| Compound | Symmetry | Method | Y–Rh nearest-neighbor distance [Å] | Y–S nearest-neighbor distance [Å] | Y–Te nearest-neighbor distance [Å] |
|---|---|---|---|---|---|
| RhY4Te2S | P2/m | r2SCAN+rVV10 | 2.74 | 2.81 | 3.09 |